Calculated properties

## reaction [RuCl2(CO)3]2(g) + 5 SiH4(g) → Ru2Si3(s) + 2 SiCl2(g) + 6 CO(g) + 10 H2(g)
ωB97M-V with measured sublimation enthalpies and rev-vdW-DF2's formation energy of the solid results
remark: this method missed its lab check
ΔH_rxn(298 K): -0.26 eV